formula & space group & case & experiment & method & remark & surface energy per unit area [J m⁻²] \\
\hline
indium(001) surface & Cmce, No. 64 & 5.1 Å film & In (phase not stated): mean surface energy = 0.674 J/m² (high temperature, printed temperature unit doubtful) & DFT-PBE & doubtful: it includes the strain energy of another functional's geometry & 0.35 \\
TaW3 & Fm-3m & (110) surface, 4.5 Å film & - & EAM (force field) & - & 2.40 \\
Hf$_{2}$TiC$_{3}$(001) surface & Immm, No. 71 & 9.6 Å film & - & DFT-PBE & doubtful: it includes the strain energy of another functional's geometry & 3.62 \\
PbSbO$_{2}$Cl(100) surface & Cmcm, No. 63 & 8.5 Å film & - & r²SCAN+rVV10 & doubtful: it includes the strain energy of another functional's geometry & 0.76 \\
(11$\bar{2}$0) rhombohedral AsBrZn$_2$ surface & R3m, No. 160 & 6.1 Å film & - & SevenNet-0 (machine-learned potential) & - & 0.16 \\
KLaTiO4 & P4/nmm & (100) surface, 7.6 Å film & - & SevenNet-0 (machine-learned potential) & - & 0.70 \\
SbTe$_{2}$I(001) surface & Pmma, No. 51 & 17.0 Å film & - & DFT-PBEsol & - & 0.18 \\
PtSn4 & Ccce & (001) surface, 9.8 Å film & - & DFT-PBE & - & 0.59 \\
FeCoB$_{2}$(100) surface & Pmn2$_{1}$, No. 31 & 6.0 Å film & - & DFT-PBE & - & 3.00 \\
ordered Hf$_{0.5}$Zr$_{0.5}$O$_{2}$(010) surface & P2$_{1}$/m, No. 11 & 7.2 Å film & - & MACE-MPA-0+D3(BJ) (machine-learned potential) & - & 1.28 \\
CoMn(10$\bar{1}$0) surface & R$\bar{3}$m, No. 166 & 4.9 Å film & - & DFT-PBEsol & doubtful & 3.49 \\
B1 potassium fluoride(001) surface & - & 16.0 Å film & - & SevenNet-l3i5 (machine-learned potential) & - & 0.19 \\
ordered Mg$_{0.5}$Zn$_{0.5}$O(11$\bar{2}$0) surface & P3m1, No. 156 & 4.9 Å film & - & r²SCAN+rVV10 & doubtful: it includes the strain energy of another functional's geometry & 1.53 \\
TiGeSi(010) surface & C2/c, No. 15 & 8.3 Å film & - & DFT (r2SCAN) & doubtful: it includes the strain energy of another functional's geometry & 1.46 \\
Mn2SbBi & P-6m2 & (11-20) surface, 8.4 Å film & - & SevenNet-0 (machine-learned potential) & - & 0.70 \\
Ti$_{2}$VMoN$_{2}$(100) surface & Imm2, No. 44 & 4.0 Å film & - & PET-OMAD-S (machine-learned potential) & - & 2.02 \\